DFT results

compound	space group	case	method	remark	result	lab value
Be4HgTe5	I-4m2, tetragonal	-	r2SCAN	-	mass density 5.815 g cm⁻³; mean NN distance 2.500 Å; length of lattice vector a 4.099 Å; c-axis length 29.73 Å; average Hg-site bond length (4 nearest neighbors) 2.798 Å	-
ordered Ta1.5Nb0.5O3	P-1, triclinic	under uniaxial strain of -1.2% in the [100] direction	PBEsol	-	cell volume per atom 13.4 Å^3/atom	-
Fe9Ge	C2/m, monoclinic	magnetic ordering: ferromagnetic	BEEF-vdW	doubtful: it includes the strain energy of another functional's geometry	enthalpy of formation -0.04 eV per atom	-
indium monosulfide	Pnnm, orthorhombic	-	HSE06	-	calculated E_gap 2.55 eV	band gap = 2.07 eV (β, orthorhombic, indirect)
Ti4NiAg	P4/mmm, tetragonal	-	HSE06	-	cell volume per atom 15.8 Å^3/atom	-
RhNi6Cu	P4/mmm	-	PBEsol+DMFT	-	long-time d-shell moment in the paramagnet (maximum over sites) 0.311 Bohr magnetons; largest instantaneous d-electron local moment 1.223 Bohr magnetons; quasiparticle mass enhancement factor m*/mb 1.950	-
NaNbS2	P-6m2	-3% biaxial strain in the (0001) plane	HSE06	-	length of lattice vector a 3.283 Å; c-axis length 7.256 Å; mass density 4.413 g cm⁻³; mean NN distance 2.548 Å; shortest center-to-vertex distance in the S coordination polyhedron 2.466 Å; distance from S to its farthest first-shell neighbor 2.466 Å	-
NbAg3Zn2	P4/mmm, tetragonal	-	PET-OMat-S (machine-learned potential)	-	lowest Γ-point phonon frequency excluding acoustic modes (imaginary reported as negative) 56.60 cm⁻¹	-
ordered HfSSe0.5Te0.5	Cm, monoclinic	Cm ordered phase, 50% dissimilar pairs	r2SCAN	doubtful: it includes the strain energy of another functional's geometry	total energy with respect to the Pm configuration with 60% unlike-atom pairs -9.630 meV atom⁻¹	-
ordered CdSnP0.5Sb1.5	C2, monoclinic	(001) biaxial strain, ε = +2.4%	r2SCAN	-	strain energy 8.041 meV atom⁻¹; average in-plane stress (tensile positive) 1.692 GPa	-
ordered AgSn0.5Si0.5Te2	C2, monoclinic	-	r2SCAN	doubtful: it includes the strain energy of another functional's geometry	energy difference ΔE with respect to the Fmm2 ordered configuration 57.82 meV atom⁻¹	-
ScTaBi	I4/mmm, tetragonal	-	MS2	-	calculated E_gap 0.00 eV	-